amorphous SiO2 with 4.1 OH/nm², reaction [C2H3O2]* + Hf(MeCp)2Me2 → Me* + [C2H3O2]Hf(MeCp)2Me (Hf(MeCp)2Me2 = dimethylbis(methylcyclopentadienyl)hafnium) at a full inhibitor layer of acetic acid (bound by AcOH + OH* → C2H3O2* + H2O; 3.4 per nm²), 1.45 nm² cell, gas at 10 Pa | transition-state theory on rev-vdW-DF2//r2SCAN+rVV10 (remark: not checked against measurements; an unconfirmed saddle; one patch of a glass that a learned potential made; the separated products may be too high; the slab has a lower form; with estimated vibrations) | log10 of the net turnover frequency in s⁻¹ at 150 °C, neglecting competing reactions: -10.3 | log10 of the net turnover frequency in s⁻¹ at 250 °C, neglecting competing reactions: -8.8 | log10 of the net turnover frequency in s⁻¹ at 350 °C, neglecting competing reactions: -7.7